Computed values

monoclinic zirconia, Os on the Zr site (OsZr), total magnetization (μB): 2 for q = +2, 3 for q = +1
functional: r2SCAN meta-GGA
remark: a lower electronic state was found; such energies were too low in their lab check
vertical photoluminescence energy for electron capture at charge +2: 1.67 eV

β-silicon nitride, vanadium on the Si site, total magnetization (μB): 1 for q = 0, 2 for q = -1
functional: r2SCAN meta-GGA
remark: such energies were too low in their lab check
vertical photoluminescence energy for electron capture at charge 0: 1.88 eV
vertical photoionization energy for electron emission from charge state -1: 3.34 eV
photon energy of vertical emission on hole capture at charge -1, if radiative: 1.65 eV
vertical excitation energy from the VBM to the defect level, initial charge state 0: 3.10 eV

aluminum nitride, pair made of Be on the Al site and an Al vacancy (BeAl–VAl), total magnetization (μB): 0 for q = -2, 1 for q = -3
functional: DD-r2SCAN
remark: the spin is unsure; may be a broken-symmetry spin state; the pair isn't bound at some charges; such values missed their lab check
vertical photoluminescence energy for electron capture at charge -2: 2.38 eV
vertical photoionization energy for electron emission from charge state -3: 4.08 eV
photon energy of vertical emission on hole capture at charge -3, if radiative: 2.57 eV
vertical excitation energy from the VBM to the defect level, initial charge state -2: 4.27 eV

monoclinic HfO2 (space group P21/c), Cu on Hf's site, net spin 1 μB at charge 0 and 2 μB at charge -1, in a metastable form at charge 0
functional: HISS
remark: the same atoms are lower as another defect; may be a broken-symmetry spin state; the spin is unsure; such values missed their lab check
vertical photoluminescence energy for electron capture at charge 0: 4.09 eV